crystal; space group; system; method; remark; Fermi contact hyperfine parameter a of ⁷⁷Se [MHz]; ⁷⁷Se anisotropic HFCC A_dip (A∥ = A_iso + 2A_dip) [MHz]
β-trisilicon tetranitride; P6₃/m, hexagonal; selenium-on-nitrogen substitution, charge -2, spin 1/2, on the N site with 3 Si at a mean 1.74 Å, about C1 symmetry, nucleus: Se with 3 Si at 2.33 to 2.75 Å, part of the defect, 2.33 Å from the atom with the most spin; DD-PBE0 on HSE06 geometries; "this charge is never the stable one; the isotropic part lacks core polarization"; -5.08; 81.7